First-principles data

Task: estimate the r2SCAN meta-GGA result for tetragonal Sc₂NiPd (P4/mmm).
Answer: reflection dip wavelength λ_dip 440 nm and reflectance R(λ_dip) 31 %

Task: estimate the HSE06 hybrid DFT result for monoclinic NaTl₄Cl₅ (C2/m).
Answer: calculated VBM–CBM gap 3.3 eV

Task: estimate the r2SCAN meta-GGA result for orthorhombic Y₆AuIn₅ (Cmmm).
Answer: number of 4d electrons per yttrium atom in filled states 2.1, yttrium 4d band centre (filled states only, Fermi level at zero) -2.11 eV, number of 5d electrons per gold atom in filled states 9.6, gold 5d band centre (filled states only, Fermi level at zero) -4.71 eV, number of 5s electrons per indium atom in filled states 1.2 and indium 5s band centre (filled states only, Fermi level at zero) -5.91 eV

Q: What does r2SCAN shifted to the HSE06 gap give for tetragonal GaO (P4₁2₁2)?
A: The n_⊥c (λ = 589 nm) is 1.91 and the refractive index n_c at 589 nm is 2.01.

Task: estimate the r2SCAN+rVV10 result for rhombohedral NbSeCl (R3m).
Answer: ab-plane effective electron mass 0.84 m₀ and electron effective mass m_e* along the c direction 0.68 m₀

Q: What does r2SCAN meta-GGA give for orthorhombic AgCrF₇ (Pnma)?
A: The pressure derivative of the band gap is -16.6 meV/GPa, the calculated change in band gap per unit volumetric strain is 0.38 eV, the calculated direct-gap volume deformation potential a_V is 0.62 eV, the log-log slope of magnetic moment versus volume is -0.38 and the bulk modulus B is 22.7 GPa.

Task: estimate the r2SCAN+U+rVV10 result for trigonal CsMnRhCl₆ (P312).
Answer: electric field gradient (EFG) V_zz at cesium nuclei -9.08 ×10²¹ V/m², asymmetry parameter of the electric field gradient at Cs 0.00, size of the Cs NMR quadrupolar coupling C_Q 0.753 MHz, position of the highest-frequency peak in the cesium NQR spectrum 0.161 MHz, electric field gradient (EFG) V_zz at manganese nuclei 1.11 ×10²¹ V/m² and asymmetry parameter of the electric field gradient at Mn 0.00

Task: estimate the r2SCAN meta-GGA result for rhombohedral Mg₂Pd₂In (R-3m).
Answer: electric field gradient (EFG) V_zz at magnesium nuclei 0.35 ×10²¹ V/m², asymmetry parameter of the electric field gradient at Mg 0.00, size of the Mg NMR quadrupolar coupling C_Q 1.70 MHz, position of the highest-frequency peak in the magnesium NQR spectrum 0.510 MHz, electric field gradient (EFG) V_zz at palladium nuclei -4.92 ×10²¹ V/m² and asymmetry parameter of the electric field gradient at Pd 0.00

Q: What does r2SCAN meta-GGA give for tetragonal Sr₅AgGa₂ (I4/mcm) (remark: metallic, and in good metals electrons carry most of the heat)?
A: The Pugh ratio (K/G) is 2.38, the longitudinal sound velocity is 3.07 km s⁻¹, the speed of sound (transverse waves) is 1.59 km s⁻¹, the average speed of sound is 1.78 km s⁻¹, the Debye temperature (Θ_D) is 161 K and the κ_L,min is 0.32 W m⁻¹ K⁻¹.

Task: estimate the r2SCAN+rVV10 result for tetragonal KNaCeBr₆ (P4₂nm).
Answer: electric field gradient (EFG) V_zz at potassium nuclei 0.36 ×10²¹ V/m², asymmetry parameter of the electric field gradient at K 0.98, size of the K NMR quadrupolar coupling C_Q 0.522 MHz, position of the highest-frequency peak in the potassium NQR spectrum 0.300 MHz, electric field gradient (EFG) V_zz at sodium nuclei 0.068 ×10²¹ V/m² and asymmetry parameter of the electric field gradient at Na 0.37

Q: What does r2SCAN meta-GGA give for monoclinic Tl₂Mn₂SnS₆ (C2/m)?
A: The NN Mn–S separation is 2.44 angstrom, the NN Sn–S separation is 2.54 angstrom and the NN Tl–S separation is 3.16 angstrom.

Task: estimate the r2SCAN meta-GGA result for rhombohedral Ga₂Ti₅N₃ (R-3m).
Answer: electric field gradient (EFG) V_zz at gallium nuclei -14.6 ×10²¹ V/m², asymmetry parameter of the electric field gradient at Ga 0.00, size of the Ga NMR quadrupolar coupling C_Q 60.4 MHz and position of the highest-frequency peak in the gallium NQR spectrum 30.2 MHz

Task: estimate the HSE06 hybrid DFT result for Ba3Ga2TiO8 (P-3m1).
Answer: calculated VBM–CBM gap 4.3 eV

Task: estimate the r2SCAN meta-GGA result for V2CrGe (P42/mmc) (remark: With all its spins parallel, the crystal lies 51 meV per spin above this order in r2SCAN, which is far less than in the model. So its spins don't follow the model, and none of these values can be relied on).
Answer: T_N 678 K, T_ord (mean field) 1390 K, Curie–Weiss θ -744 K, bandwidth of spin-wave excitations 433 meV, spin-wave velocity along the fastest direction 160 km s⁻¹ and min. magnon speed 77 km s⁻¹

Task: estimate the r2SCAN meta-GGA result for cubic Mg₃Pt₄B₃ (I-43d).
Answer: ω_p 3.33 eV, rms electron group velocity at E_F 6.59 ×10⁵ m/s and figure of merit ρ_0λ 30.6 ×10⁻¹⁶ Ω m²

Task: estimate the r2SCAN+rVV10 result for vacancy-ordered double perovskite Rb₂TeBr₆.
Answer: average electron effective mass 0.40 m₀